## trigonal nickel iridium chloride (NiIrCl$_6$) in No. 163
r2SCAN+U+rVV10 results
bulk resistivity times mean free path along the axis where the product is largest: 61.7 ×10⁻¹⁶ Ω m²
charge-current spin polarization P$_j$: 100 %

## Pu2HBr3 in C2/m
r2SCAN+U results
bulk resistivity times mean free path along the axis where the product is largest: 714 ×10⁻¹⁶ Ω m²
charge-current spin polarization P$_j$: 100 %